TaWS₃Te (P1), neutral tungsten on the tantalum site (6-fold site), 24-atom cell, from the pure elements by MS2 (remark: doubtful: it includes the strain energy of another functional's geometry) → formation energy 0.95 eV
Cd₅Zn₃S₈ (P3m1), neutral cadmium vacancy defect (site 4 of 5), 48-atom cell, from the pure elements by r2SCAN → formation energy 4.35 eV
Sc₃InAl₃N₇ (Cm), neutral aluminum vacancy defect (site 3 of 3), 42-atom cell, from the pure elements by SevenNet-l3i5+D3(BJ) (machine-learned potential) → formation energy 5.75 eV
ScBiFe₂O₆ (Amm2), neutral oxygen vacancy defect (next to 2 Fe and 1 Sc), 30-atom cell, from the pure elements by r2SCAN (remark: not the ground state) → formation energy 4.08 eV
La₂PtSe (P6₃/mmc), neutral platinum on the selenium site, 32-atom cell, from the pure elements by r2SCAN+SOC → formation energy 2.57 eV
AgIn3As2S2 (P-4m2), neutral S vacancy, 32-atom cell, from the pure elements by r2SCAN+D3(BJ) (remark: doubtful: it includes the strain energy of another functional's geometry) → formation energy 2.60 eV
NaTl₂AlF₆ (Fm3̄m), neutral thallium on the aluminum site, 40-atom cell, from the pure elements by HSE06 → formation energy 8.09 eV
Y₂Rh₃Si (R3̄m), neutral silicon vacancy defect, 24-atom cell, from the pure elements by PET-OMAD-S (machine-learned potential) → formation energy 3.88 eV
Ti₂TaMoS₈ (Imm2), neutral tantalum on the titanium site, 24-atom cell, from the pure elements by rev-vdW-DF2 (remark: doubtful: it includes the strain energy of another functional's geometry) → formation energy 0.41 eV
Ti₂Pd₂Ni₂InAl (P4̄m2), neutral titanium vacancy defect (8-fold site), 32-atom cell, from the pure elements by r2SCAN → formation energy 2.24 eV
SiBi3O7 (P63), neutral Si vacancy, 44-atom cell, from the pure elements by SOGGA (remark: doubtful: it includes the strain energy of another functional's geometry) → formation energy 10.04 eV
BaSi (Pnma), neutral Si vacancy, 32-atom cell, Si-rich by r2SCAN → formation energy 1.67 eV
La₅Ga₂Sn (I4/mcm), neutral tin on the gallium site, 32-atom cell, from the pure elements by r2SCAN → formation energy -0.64 eV
HfIrCu4 (F-43m), neutral Cu-on-Ir antisite, 24-atom cell, from the pure elements by r2SCAN+SOC (remark: doubtful: it includes the strain energy of another functional's geometry) → formation energy 0.79 eV
TiTaW₂Co₁₂ (Amm2), neutral cobalt vacancy defect (site 2 of 6), 32-atom cell, from the pure elements by PBEsol (remark: doubtful: the cells may be in different spin or electronic states, so their differences needn't come from the stated change) → formation energy 2.22 eV
CrFeNi6 (P4/mmm), neutral Ni-on-Fe antisite, 32-atom cell, from the pure elements by r2SCAN+rVV10 → formation energy 0.83 eV
Pt₇Ag (Fm3̄m), neutral interstitial hydrogen atom, 32-atom cell, Pt-rich by r2SCAN+SOC → formation energy 0.56 eV
Bi₂Sb₂Se₃Te₃ (C2/m), neutral antimony vacancy defect, 30-atom cell, from the pure elements by r2SCAN+D3(BJ) (remark: doubtful) → formation energy 2.19 eV
MgCd2Zn2O5 (I-4m2), neutral O vacancy (next to 4 Zn), 50-atom cell, from the pure elements by SCAN+rVV10 (remark: doubtful: it includes the strain energy of another functional's geometry) → formation energy 4.29 eV
CoTeBr (Cm), neutral tellurium vacancy defect, 36-atom cell, from the pure elements by MS1 (remark: doubtful: it includes the strain energy of another functional's geometry) → formation energy 2.03 eV
LaCo₂Zn₅ (Immm), neutral zinc self-interstitial, 32-atom cell, from the pure elements by r2SCAN → formation energy 1.02 eV
Sc2IrAg (Fm-3m), neutral Ag-on-Sc antisite, 32-atom cell, from the pure elements by MACE-MPA-0 (machine-learned potential) → formation energy 1.33 eV
In2Ga2P3As (Amm2), neutral P-on-In antisite, 32-atom cell, from the pure elements by HSE06 (remark: doubtful: it includes the strain energy of another functional's geometry) → formation energy 2.70 eV
CsRbLi₂Se₂ (P4mm), neutral cesium vacancy defect, 48-atom cell, from the pure elements by BLYP+D3 (remark: doubtful: it includes the strain energy of another functional's geometry) → formation energy 3.20 eV
Co₆BSi₂ (P6̄2m), neutral silicon vacancy defect, 27-atom cell, from the pure elements by PBEsol → formation energy 2.95 eV
CaO₄Cl₂, neutral chlorine vacancy defect in a sheet, 28-atom cell, from the pure elements by HSE06 (remark: doubtful: it includes the strain energy of another functional's geometry) → formation energy 0.71 eV
CaNiCuSi2 (I-4m2), neutral N interstitial, 25-atom cell, from the pure elements by LDA (remark: doubtful: it includes the strain energy of another functional's geometry) → formation energy -1.46 eV
AcZn₂PN₄ (I4̄2m), neutral interstitial helium atom, 32-atom cell, from the pure elements by HSE06 (remark: doubtful: it includes the strain energy of another functional's geometry) → formation energy 2.06 eV
LaRuCoB₂ (I4̄m2), neutral lanthanum on the cobalt site, 25-atom cell, from the pure elements by r2SCAN-L (remark: doubtful: it includes the strain energy of another functional's geometry) → formation energy 5.23 eV
Ga3B5N4As4 (Cm), neutral Ga-on-As antisite (site 4 of 4), 32-atom cell, from the pure elements by LDA (remark: doubtful: it includes the strain energy of another functional's geometry) → formation energy -0.21 eV
InGa₃Al₄As₈ (Pm), neutral arsenic on the gallium site (site 1 of 3), 32-atom cell, from the pure elements by LDA (remark: doubtful: it includes the strain energy of another functional's geometry) → formation energy 1.71 eV
InGa₂Sn (P4/nmm), neutral tin vacancy defect, 32-atom cell, from the pure elements by PBEsol → formation energy 0.36 eV